Computed values

Calculations on BaCaCuGe3 (Fmmm, #69) with r2SCAN meta-GGA yield a Ba 5d PDOS at E_F (states/eV/Ba atom) of 0.32, a Ca 3d PDOS at E_F (states/eV/Ca atom) of 0.15, a Cu 3d PDOS at E_F (states/eV/Cu atom) of 0.033, a Ge 4s PDOS at E_F (states/eV/Ge atom) of 0.007 and a Ge 4p PDOS at E_F (states/eV/Ge atom) of 0.17.

With r2SCAN meta-GGA, we obtain for G-phase Ti6Ni16Si7 a Ti 3d PDOS at E_F (states/eV/Ti atom) of 0.87, a Ni 3d PDOS at E_F (states/eV/Ni atom) of 0.50 and a Si 3p PDOS at E_F (states/eV/Si atom) of 0.28.

With r2SCAN meta-GGA, we obtain for CaRh6SiP3 (P-6m2, #187) a Ca 3d PDOS at E_F (states/eV/Ca atom) of 0.18, a Rh 4d PDOS at E_F (states/eV/Rh atom) of 0.57, a Si 3p PDOS at E_F (states/eV/Si atom) of 0.14 and a P 3p PDOS at E_F (states/eV/P atom) of 0.27.

With r2SCAN+rVV10, we obtain for TiSnS4 (P2/m, #10) a Ti 3d PDOS at E_F (states/eV/Ti atom) of 0.028, a Sn 5s PDOS at E_F (states/eV/Sn atom) of 0.016, a Sn 5p PDOS at E_F (states/eV/Sn atom) of 0.001 and a S 3p PDOS at E_F (states/eV/S atom) of 0.076.

Calculations on NiPtSb (P2_1/m, #11) with r2SCAN meta-GGA yield a Ni 3d PDOS at E_F (states/eV/Ni atom) of 0.37, a Pt 5d PDOS at E_F (states/eV/Pt atom) of 0.21, a Sb 5s PDOS at E_F (states/eV/Sb atom) of 0.064 and a Sb 5p PDOS at E_F (states/eV/Sb atom) of 0.24.

With r2SCAN meta-GGA, we obtain for YAg4In (F-43m, #216) an Y 4d PDOS at E_F (states/eV/Y atom) of 0.12, an Ag 4d PDOS at E_F (states/eV/Ag atom) of 0.007, an In 5s PDOS at E_F (states/eV/In atom) of 0.003 and an In 5p PDOS at E_F (states/eV/In atom) of 0.14.

With r2SCAN+rVV10, we obtain for CsPuCl14 (C2) a Pu 6d PDOS at E_F (states/eV/Pu atom) of 0.005, a Pu 5f PDOS at E_F (states/eV/Pu atom) of 0.10 and a Cl 3p PDOS at E_F (states/eV/Cl atom) of 0.23.

Calculations on Ta3SiC (Cmcm, #63) with r2SCAN meta-GGA yield a Ta 5d PDOS at E_F (states/eV/Ta atom) of 0.56, a Si 3p PDOS at E_F (states/eV/Si atom) of 0.10 and a C 2p PDOS at E_F (states/eV/C atom) of 0.12.

Calculations on δ-TiH2 (Fm-3m, #225) with r2SCAN meta-GGA yield a Ti 3d PDOS at E_F (states/eV/Ti atom) of 1.47 and a H 1s PDOS at E_F (states/eV/H atom) of 0.001.

With r2SCAN meta-GGA, we obtain for Ni7SbAs2 (I4/mmm, #139) a Ni 3d PDOS at E_F (states/eV/Ni atom) of 0.71, a Sb 5s PDOS at E_F (states/eV/Sb atom) of 0.073, a Sb 5p PDOS at E_F (states/eV/Sb atom) of 0.33, an As 4s PDOS at E_F (states/eV/As atom) of 0.031 and an As 4p PDOS at E_F (states/eV/As atom) of 0.38.

With r2SCAN meta-GGA, we obtain for Sc5Ir2Sn4 (Pbam) a Sc 3d PDOS at E_F (states/eV/Sc atom) of 0.43, an Ir 5d PDOS at E_F (states/eV/Ir atom) of 0.41, a Sn 5s PDOS at E_F (states/eV/Sn atom) of 0.048 and a Sn 5p PDOS at E_F (states/eV/Sn atom) of 0.23.

With r2SCAN meta-GGA, we obtain for Ti3Rh2In3 (P-62m) a Ti 3d PDOS at E_F (states/eV/Ti atom) of 0.67, a Rh 4d PDOS at E_F (states/eV/Rh atom) of 0.31, an In 5s PDOS at E_F (states/eV/In atom) of 0.023 and an In 5p PDOS at E_F (states/eV/In atom) of 0.14.

With r2SCAN meta-GGA, we obtain for MoRh (P4/mmm) a Mo 4d PDOS at E_F (states/eV/Mo atom) of 0.55 and a Rh 4d PDOS at E_F (states/eV/Rh atom) of 0.33.

With r2SCAN meta-GGA, we obtain for Y3RhPd2In2Sn (Amm2, #38) an Y 4d PDOS at E_F (states/eV/Y atom) of 0.91, a Rh 4d PDOS at E_F (states/eV/Rh atom) of 0.64, a Pd 4d PDOS at E_F (states/eV/Pd atom) of 0.14, an In 5s PDOS at E_F (states/eV/In atom) of 0.020, an In 5p PDOS at E_F (states/eV/In atom) of 0.79 and a Sn 5s PDOS at E_F (states/eV/Sn atom) of 0.023.

Calculations on Pd9ZnAl2 (P4/mmm) with r2SCAN meta-GGA yield a Pd 4d PDOS at E_F (states/eV/Pd atom) of 0.87, a Zn 3d PDOS at E_F (states/eV/Zn atom) of 0.015 and an Al 3p PDOS at E_F (states/eV/Al atom) of 0.13.

With r2SCAN+rVV10, we obtain for AgMn2GeTe4 (I-42m, #121) an Ag 4d PDOS at E_F (states/eV/Ag atom) of 0.008, a Mn 3d PDOS at E_F (states/eV/Mn atom) of 0.027, a Ge 4s PDOS at E_F (states/eV/Ge atom) of 0.061, a Ge 4p PDOS at E_F (states/eV/Ge atom) of 0.003, a Te 5s PDOS at E_F (states/eV/Te atom) of 0.002 and a Te 5p PDOS at E_F (states/eV/Te atom) of 0.045.

Calculations on V4CrFe (P4/mmm, #123) with r2SCAN meta-GGA yield a V 3d PDOS at E_F (states/eV/V atom) of 0.65, a Cr 3d PDOS at E_F (states/eV/Cr atom) of 0.61 and a Fe 3d PDOS at E_F (states/eV/Fe atom) of 0.23.

Calculations on LuPtSn (P-62m) with r2SCAN meta-GGA yield a Lu 5d PDOS at E_F (states/eV/Lu atom) of 0.33, a Lu 4f PDOS at E_F (states/eV/Lu atom) of 0.001, a Pt 5d PDOS at E_F (states/eV/Pt atom) of 0.15, a Sn 5s PDOS at E_F (states/eV/Sn atom) of 0.027 and a Sn 5p PDOS at E_F (states/eV/Sn atom) of 0.19.

With r2SCAN meta-GGA, we obtain for MgRh14Ir (P4/mmm, #123) a Rh 4d PDOS at E_F (states/eV/Rh atom) of 1.08 and an Ir 5d PDOS at E_F (states/eV/Ir atom) of 0.90.

Calculations on Sr2MnPt4Si3 (P-4m2, #115) with r2SCAN meta-GGA yield a Sr 4d PDOS at E_F (states/eV/Sr atom) of 0.34, a Mn 3d PDOS at E_F (states/eV/Mn atom) of 0.14, a Pt 5d PDOS at E_F (states/eV/Pt atom) of 0.24 and a Si 3p PDOS at E_F (states/eV/Si atom) of 0.46.

With r2SCAN meta-GGA, we obtain for YPd2Cu3 (P6/mmm, #191) an Y 4d PDOS at E_F (states/eV/Y atom) of 0.46, a Pd 4d PDOS at E_F (states/eV/Pd atom) of 0.11 and a Cu 3d PDOS at E_F (states/eV/Cu atom) of 0.096.

Calculations on ErRh2B2C (I4/mmm, #139) with r2SCAN meta-GGA yield an Er 5d PDOS at E_F (states/eV/Er atom) of 0.23, a Rh 4d PDOS at E_F (states/eV/Rh atom) of 0.52, a B 2p PDOS at E_F (states/eV/B atom) of 0.14 and a C 2p PDOS at E_F (states/eV/C atom) of 0.27.

Calculations on LaZn2 (P6_3/mmc, #194) with r2SCAN meta-GGA yield a La 5d PDOS at E_F (states/eV/La atom) of 0.76, a La 4f PDOS at E_F (states/eV/La atom) of 0.12 and a Zn 3d PDOS at E_F (states/eV/Zn atom) of 0.009.

Calculations on Ba2YSb2 (Ibam) with r2SCAN+rVV10 yield a Ba 5d PDOS at E_F (states/eV/Ba atom) of 0.50, an Y 4d PDOS at E_F (states/eV/Y atom) of 0.72, a Sb 5s PDOS at E_F (states/eV/Sb atom) of 0.006 and a Sb 5p PDOS at E_F (states/eV/Sb atom) of 0.051.